DFT results

## diamond cubic elemental silicon [Fd-3m], substitutional As dopant neighboring a substitutional Ga dopant, lowest formation energy configuration for each q
DFT (r2SCAN) results
elastic dipole P at charge 0, with Pij = P δij (positive for expansion of the host): 3.0 eV